compound	symmetry	case	theory	remark	result
acid-promoted hydrolysis of the Si–C linkage in Si(OH)3–CH2CH2SiH3 (model compound for SiC or SiCO) with aqueous H3O⁺	-	explicit solvation by 3 extra waters, 1 molar etchant, dissociative channel	LC-ωPBE-D3(BJ)/SMD//B3LYP-D4	this method missed its lab check; probably too high, as the hydronium must stay beside the bond	ΔG‡ at 25 °C (maximum rise in G from the reactants or any prior minimum) 186.2 kJ mol⁻¹; log₁₀(k_TST/s⁻¹) per bond (25 °C, [etchant] = 1 M) -19.8
Cu(111) (clean) vs. a-SiO2 (4.1 OH nm⁻²)	-	initial uptake of Hf(NO3)4 after the inhibitor butanethiol (100 Pa; a layer with a one-molecule gap in each cell wherever it stays), precursor partial pressure 10 Pa	transition-state theory on optB88-vdW//r2SCAN+rVV10 (no better than guessing on published processes)	r2SCAN+rVV10 missed its lab check on sticking probabilities; first steps on ideal surfaces, not a film's selectivity; one patch of a glass that a learned potential made; the slab has a lower form; this approach missed its lab check on selectivity; uptake on Cu(111) is rough	log10[uptake rate on Cu(111) / uptake rate on SiO2] at 250 °C -12.8
gaseous Te(iPr)	-	name: isopropyltellurium	ωB97X-D3(BJ)	a structure keeps a stray imaginary mode	q_Hirshfeld(Te) 0.03 e; total Hirshfeld charge of the CH(CH₃)₂ moiety -0.03 e; Hirshfeld atomic spin population of tellurium 0.93; Hirshfeld spin population on the isopropyl ligand 0.07
Cl migration along the N-terminated Cu(111)/TiN(111) coincidence interface	-	4:3 lattice match, 30° rotation, strains of -2.4% and -2.4% in TiN	r2SCAN	this method missed its lab check; an idealized interface	segregation energy referenced to the solute's lowest-energy site in bulk Cu (negative values favor segregation) -0.64 eV
the gas-phase ion-pair formation e⁻ + SiFClBr2 → SiClBr2⁺ + F⁻ + e⁻	-	-	ωB97M-V//ωB97X-D3(BJ)	not checked against measurements	thermodynamic energy threshold E_thr at 0 K 10.76 eV
Pt	Fm-3m	Ta on Pt's site	PBEsol	this method missed its lab check	elastic dipole P, with Pij = P δij (positive for expansion of the host) 2.9 eV
the gas-phase dissociation C2F3Cl → CFClCF + F	-	parent molecule: chlorotrifluoroethylene	r2SCAN-D4//ωB97X-D3(BJ)	not checked against measurements	bond dissociation energy D_0 5.30 eV
initially bare TiN(100) with 5.6 N per nm² removed and 3 Cl put in place of each	-	surface unit cell of 0.71 nm²	r2SCAN+rVV10	a rebuilt layer, which a real surface needn't reach	mean net Bader charge on added Cl coordinated to 2 Ti and lying more than 0.6 Å below at least one of them -0.65 e; average Cl-Ti bond length for added Cl bonded to 2 Ti (at least one of them more than 0.6 Å above the Cl) 2.475 Å
gas-phase dissociation Ti(OiPr) → Ti + OiPr	-	-	CCSD(T)//ωB97X-D3(BJ)	not checked against measurements; a ground state's spin is unsure	bond dissociation energy D_0 4.00 eV
Si(111), with one H on each top Si atom	-	etch step (*Si)SiF3 → *SiF + SiF2(g) (SiF2 leaving), 1.15 nm² cell	HSE06-D3(BJ)//r2SCAN+rVV10	r2SCAN+rVV10 missed its lab check on desorption	net reaction energy after product desorption 2.41 eV; desorption energy of the volatile product 0.35 eV
surface reaction AlFI2_ads → AlI2_ads + F_ads on NiAl(110), Al/Ni termination	-	-	rev-vdW-DF2	this method puts whole depositions too far uphill; a bond is so stretched that an adsorbate may be little more than its pieces	surface reaction energy ΔE, each adsorbate in its own cell 0.80 eV
P impurity at the Sigma 3 (111) symmetric tilt boundary about [1-10] in bcc W	-	energetically preferred site, 0.70 nm² of boundary area per solute atom	r2SCAN	-	shortest P–W interatomic distance involving the solute 2.24 Å; net atomic charge of the P solute (Bader) -1.04 e; Voronoi volume of the P solute 13.4 Å^3
amorphous multicomponent oxide with In, Ga and Zn cations in a mole ratio of 1:1:4	-	Zn atom (bonded to 5 O at 1.99 to 2.23 Å), defect-free, melt-quenched sample 1	HSE06 on r2SCAN geometries	such values missed their lab check; a learned potential made the glass	C_Q(⁶⁷Zn) -14.5 MHz
tetragonal (P42/nmc) Hf0.5Zr0.5O2 with Y on 6.25% of the cation sites and compensating vacancies on 1.56% of the O sites	-	clamped to the polar phase's (111) plane at 0% biaxial strain, in its own lowest orientation, one quasi-random Hf15Zr15Y2O63 cell	HSE06 on r2SCAN+rVV10 geometries	not checked against measurements	theoretical VBM–CBM gap (counting any defect levels) 5.82 eV
GaF3(01-12) with one added GaF3 unit	-	reaction Ga* + 3 F* + 3 SiCl4(g) → GaCl3(g) + 3 SiFCl3(g) at the added Ga atom (originally bonded to 6 F), surface unit cell of 2.01 nm²	ωB97M-V//r2SCAN+rVV10	r2SCAN+rVV10 missed its lab check on which materials etch	ΔE_rxn per atom removed (overall reaction) 0.05 eV
clean Mo(110)	-	ordered monolayer of the carboxylic acid C9H18O2 (R-COOH → RCOO* + ½ H2, R = octyl), molecular coverage 4.09 nm⁻², 2 per periodic cell	BEEF-vdW on rev-vdW-DF2 geometries	this kind of calculation missed its lab check; such changes were mostly too negative; a carboxylate has bent over, and binds through its carbon too	coating-induced work function change -0.64 eV
Mo at the (20-21)[1-210] symmetric tilt grain boundary in hcp Ru	-	on Ru sites, solute coverage 4.18 atoms/nm²	PBEsol + Landauer transport	the same calculation in r2SCAN missed its lab check on pure metals' clean boundaries; may not be converged	excess specific resistance relative to the clean boundary 0.102 fΩ m²; specific resistance 0.574 fΩ m²; electron reflection coefficient R (mean) 46.2 %; Landauer conductance per unit area 0.8048 ×10¹⁵ S/m²
Au	Fm-3m	chromium on a lattice site	r2SCAN	the same calculation in PBEsol missed its lab check	elastic dipole P, with Pij = P δij (positive for expansion of the host) -1.7 eV
amorphous In-Ga-Zn oxide (In:Ga:Zn = 1:1:2)	-	O atom (neighbours Ga at 1.87 Å (which has 4 O), Zn at 1.96 Å (4 O), Zn at 1.99 Å (4 O), Zn at 2.12 Å (4 O); 3.94 Å from the defect) at an O vacancy (charge +2; the missing O was bonded to 2 In and 2 Zn; nearest metals In at 2.0 Å, Zn at 2.4 Å, In at 2.5 Å, Zn at 3.2 Å and Zn at 3.3 Å), 1 eV broadening, energy scale calibrated to ZnO's measured peak	LAK with a full core hole on r2SCAN geometries	not checked against measurements; a learned potential made the glass; includes a lasting rearrangement of the glass	O K-edge XAS peak cross-section (1st of 2 peaks) 1.09 Mb; X-ray absorption cross-section σ at the 2nd of 2 O K-edge peaks 0.35 Mb
gas-phase dissociative electron attachment e⁻ + SiMe2(OSiMe3)2 → (CH3)3SiOSi(CH3)2OSi(CH2)(CH3)2⁻ + H	-	parent molecule: octamethyltrisiloxane	B2GP-PLYP-D3(BJ)//ωB97X-D3(BJ)	not checked against measurements	thermodynamic energy threshold E_thr at 0 K 2.93 eV
non-crystalline InGaZnO4	-	O atom (bonded to 3 Ga; 2.78 Å from the defect) at interstitial H (charge -1; as a hydroxyl; nearest metals Ga at 2.4 Å, Ga at 2.4 Å, Zn at 2.6 Å, Zn at 3.1 Å and Zn at 3.1 Å)	r2SCAN	such values missed their lab check; a learned potential made the glass; metals trap two of the electrons, and in HSE06 such forms are almost never as stable as charge +1; includes a lasting rearrangement of the glass	C_Q(¹⁷O) 6.24 MHz; electric field gradient asymmetry parameter 0.40
the reaction Al(C2H5)3Cl* → Al(C2H5)2Cl* + C2H5* on Al/Ir-terminated IrAl(110)	-	-	harmonic transition-state theory on RPBE//rev-vdW-DF2	the barrier may be far too high, as the path may not begin at the reactant's lowest pose; the path may not begin at the reactant's pose; no saddle was found on the path	lg(k_rev/s⁻¹) at 300 °C, site-normalised, unit coverages 0.0
cyclo[CH(SiH)CHCHCHCH](ad) → C5H5(ad) + SiH(ad) step on the Si termination of hexagonal MoSi2(10-11)	-	-	optB88-vdW//rev-vdW-DF2	the same calculation in rev-vdW-DF2 missed its lab check	reaction barrier measured from the adsorbed reactant 0.83 eV
a-SiO2 after densification	-	one CH4 molecule, at the migration bottleneck of one glass model, inside a ring with 7 Si and 7 O members, centred 1.84 Å from the nearest atom before gas insertion, tightest contact 1.82 Å from guest H to host O	r2SCAN+rVV10	the glass is a bond-switching model	site-to-site jump distance across the barrier 4.9 Å; largest net atomic displacement in the glass network on barrier crossing 0.9 Å; single-hop migration barrier from the shallower site (coarser settings) 1.62 eV; energy barrier for that single jump from its lower-energy side at coarser settings 1.72 eV